DFT results

crystal; symmetry; functional; energy of mixing ΔE_mix (reference states: Ba4SiBr4 and Ba4GeBr4, both in space group C2/m) [meV/atom]
Ba8SiGeBr8; P-1, No. 2; r2SCAN; -0.007